When CoPt3Cu4 [C2/m] is calculated with HSE06 hybrid DFT (remark: doubtful: it includes the strain energy of another functional's geometry), the energy of formation is -0.21 eV/atom.
We ran MACE-MPA-0 (machine-learned potential) on TiCoAl2 [P4/mmm] and found that its volume is 14.0 Å³/atom.
When KHCl2 [P2_1/m] (lattice parameters set to TlHCl2 values) is calculated with DD-RSH-CAM, the calculated band gap is 9.06 eV.
When YLuTi2O7 [C2] is calculated with MACE-MPA-0 (machine-learned potential), the shear modulus (Hill average) is 40.64 GPa, the Young's modulus (Hill average) is 109.8 GPa, the Poisson's ratio (Hill average) is 0.351, the longitudinal speed of sound in a polycrystal is 6.078 km/s, the transverse speed of sound in a polycrystal is 2.912 km/s and the elastic Debye temperature is 396.6 K.
We ran MACE-MPA-0 (machine-learned potential) on PdCu2Al3 [P4/mmm] (+0.8% (001) biaxial strain) and found that its volume is 13.7 Å³/atom.
When CsSrH3 [Pm-3m] is calculated with GGA-PBEsol (remark: without LO-TO splitting), the top optical phonon is 1060 cm-1.
When ordered LaTa0.5Nb0.5O4 [P2] (shear strain of +0.75% between the [100] and [010] directions) is calculated with HSE06 hybrid DFT, the mean electron mass is 2.57 m_e.
When YLuTa2N4O2 [Fmm2] is calculated with mBEEF, the onset of strong absorption (10 per μm) is 1.921 eV, the reflectance at 589 nm is 31.86 %, the refractive index at 589 nm is 3.465, the extinction coefficient at 589 nm is 0.634, the refractive index at 193 nm is 2.111 and the extinction coefficient at 193 nm is 1.410.
We ran GGA-PBEsol on InAl3P3As [P3m1] and found that its elastic constant C33 is 155.9 GPa, its elastic constant C44 is 31.48 GPa, its Poisson's ratio (Hill average) is 0.285, its Vickers hardness (empirical estimate) is 5.854 GPa, its longitudinal speed of sound in a polycrystal is 6.166 km/s and its transverse speed of sound in a polycrystal is 3.379 km/s.
We ran DFT-LDA on Cu (copper) [Fm-3m] (uniaxially strained by +1.5% along [001]) and found that its density of states within about 0.2 eV of the Fermi level is 0.288 states/eV per atom, its mean Fermi velocity is 11.17 10⁵ m/s, its energy relative to the unstrained cell is 0.755 meV/atom and its uniaxial stress, positive in tension is 1.455 GPa.
We ran GGA-PBEsol on Ti3Ni2Zn [P4/mmm] (shear strain of +0.75% between the [001] and [110] directions) and found that its density of states within about 0.2 eV of the Fermi level is 1.305 states/eV per atom, its energy relative to the unstrained cell is 0.101 meV/atom and its shear stress is 0.451 GPa.
We ran GGA-PBEsol on TiSe (titanium monoselenide) [Pnma] (-3.6% (001) biaxial strain, out-of-plane dimension fixed) and found that its density of states within about 0.2 eV of the Fermi level is 0.494 states/eV per atom, its energy relative to the unstrained cell is 40.75 meV/atom and its mean in-plane stress, positive in tension is -11.33 GPa.
We ran MACE-MPA-0 (machine-learned potential) on Ge6Se5Te [C2/m] and found that its shear modulus (Hill average) is 26.74 GPa, its Young's modulus (Hill average) is 63.02 GPa, its Poisson's ratio (Hill average) is 0.179, its longitudinal speed of sound in a polycrystal is 3.503 km/s, its transverse speed of sound in a polycrystal is 2.191 km/s and its elastic Debye temperature is 249.8 K.
When GeBi2S2Te2 [Imm2] (pressurized to 2 GPa) is calculated with r2SCAN meta-GGA, the longest distance from Te to its first shell of neighbours is 3.343 Å and the change in volume is -5.249 %.
When Hf4Nb4Mo [I4/mmm] is calculated with PET-OMat-S (machine-learned potential), the elastic constant C11 is 173.9 GPa, the elastic constant C12 is 90.55 GPa, the elastic constant C13 is 89.74 GPa, the elastic constant C33 is 189.1 GPa and the elastic constant C44 is 6.53 GPa.
We ran r²SCAN+rVV10 on CsNiRhCl6 [P-31m] and found that its density is 3.305 g/cm³, its mean distance to the nearest neighbour is 2.462 Å, its lattice constant a is 6.129 Å, its lattice constant c is 15.66 Å and its mean distance from the Cs site to its 3 nearest neighbours is 3.223 Å.
We ran HSE06 hybrid DFT on Mn2Au4Ni3 [C2/m] and found that its calculated band gap is 0.00 eV.
We ran PBEsol+SOC on ScPd5Sb [P4/mmm] and found that its calculated band gap is 0.00 eV.
When K2TlPO4 [Imm2] (-0.75% (001) biaxial strain) is calculated with HLE17 (remark: doubtful), the mean electron mass is 1.18 m_e.
When CoNi [Pmma] (at 20 GPa) is calculated with PBEsol+DMFT, the largest lasting moment of a d shell in the paramagnet is 0.861 μB, the largest instantaneous moment of a d shell is 1.607 μB and the mass enhancement of the quasiparticles is 2.161.
When GeZr3SnO10 [R3m] is calculated with HSE06 hybrid DFT (remark: doubtful: it includes the strain energy of another functional's geometry), the energy of formation is -2.62 eV/atom.
We ran r2SCAN meta-GGA on Ni2ZrTi [C2/m] (at 7.5 GPa) and found that its volume is 14.4 Å³/atom.
When anti-K2NiF4-type Ca4Bi2O (+4.5% (100) biaxial strain, out-of-plane dimension fixed) is calculated with GGA-PBEsol, the hole mass (harmonic mean over directions) is 0.157 m_e, the energy relative to the unstrained cell is 32.99 meV/atom and the mean in-plane stress, positive in tension is 4.217 GPa.
We ran GGA-PBEsol on In5AlAs2P4 [P1] (+1% (010) biaxial strain) and found that its mean electron mass is 0.05 m_e.